Q: What does DFT (PBEsol) give for Fe4Pt4AlGa in No. 10?
A: The Fe2Pt2Al–Fe2Pt2Ga mixing energy (C2/m endmembers as reference) is -1.182 meV atom⁻¹, the isotropic Poisson ratio (VRH) is 0.367, the longitudinal wave speed c_L in a polycrystal is 4.556 km/s, the v_t (polycrystal) is 2.088 km/s and the Debye temperature Θ_D from the average sound velocity is 294.9 K.